{"formula": "FeNb₂", "sg": "P4/mmm", "xc": "DFT-r2SCAN", "bulk elastic modulus [GPa]": 166}
{"formula": "Ag₂MoPd", "sg": "P4/nmm", "xc": "DFT-r2SCAN", "total magnetic moment per atom [μB per atom]": 0.00}
{"formula": "Cu₂F₈NaSc", "sg": "P4/mcc", "xc": "r²SCAN+U", "bulk elastic modulus [GPa]": 84}
{"formula": "O₇Pb₈S", "sg": "Pm", "xc": "r²SCAN+rVV10", "total magnetic moment per atom [μB per atom]": 0.00}
{"formula": "AgGaHg₂Te₄", "sg": "I4̄2m", "xc": "r²SCAN+rVV10", "density [g/cm^3]": 6.98, "decomposition energy ΔE_d (compound minus competing phases) [meV atom⁻¹]": 3, "cohesive energy per atom [eV atom⁻¹]": 2.44}
{"formula": "Li2Ba2O3", "sg": "I4/mmm", "xc": "a fit to the RPA's screening (on r²SCAN's bands)", "reciprocal screening length [Å⁻¹]": 1.28}
{"formula": "Na₂O₆OsSn", "sg": "R3", "xc": "DFT-r2SCAN", "density [g/cm^3]": 5.78, "decomposition energy ΔE_d (compound minus competing phases) [meV atom⁻¹]": 52, "cohesive energy per atom [eV atom⁻¹]": 4.64}
{"formula": "B₁₂PSi₈", "sg": "P1̄", "case": "spin-paired calculation", "xc": "DFT-r2SCAN", "theoretical band gap [eV]": 0.32}